First-principles data

Crystal, Space group, System, Functional, Remark, Result
ordered MnIn0.5Ga0.5, "P4/mmm, no. 123", constrained to the Ti2InGa lattice, r2SCAN, -, average DOS within approximately ±0.2 eV of the Fermi level 0.665 states/eV per atom; ⟨vF⟩ 4.350 10⁵ m/s; spin polarization near EF -48.19 %; highest spin magnetic moment among all atomic sites 3.919 μ_B
Mg2ZnCd3O6, "P1, no. 1", -, MACE-MPA-0+D3(BJ) (machine-learned potential), -, incompressibility 105 GPa
Cs2AgTlCl5F, I4mm, -, r2SCANh, -, theoretical band-gap energy 1.2 eV
ordered Al0.5Ga1.5S3, "P1, no. 1", -, PET-OMAD-S (machine-learned potential), -, formation energy from the elements -0.8 eV atom⁻¹
BaSr2Mg2As4, "C2/m, no. 12", -, LDA, doubtful: it includes the strain energy of another functional's geometry, formation energy referenced to the C2/m phases of Ba3Mg2As4 and Sr3Mg2As4 20.95 meV per atom
Nb3In, P63/mmc, -, HSE06, -, formation energy from the elements 0.0 eV atom⁻¹
FrCsAgGaCl6, F-43m, -, r2SCAN, -, mean atomic volume 27 Å³/atom
Cr2MoIr6Zn3, "Cmmm, no. 65", -, PBEsol, -, theoretical band-gap energy 0.0 eV
Zr3TaC, "Pm-3m, no. 221", -, AM05, -, average DOS within approximately ±0.4 eV of the Fermi level 0.944 states/eV per atom
Ca2TeH2, "I4/mmm, no. 139", -, PBEsol, -, electron effective mass 0.41 m_0
TiTaZrAl5, "P4/mmm, no. 123", -, HSE06, -, lowest zone-centre optic mode frequency (negative when imaginary) 140.2 1/cm
YGa, "Cmcm, no. 63", -, optB88-vdW, -, average DOS within approximately ±0.2 eV of the Fermi level 0.849 states/eV per atom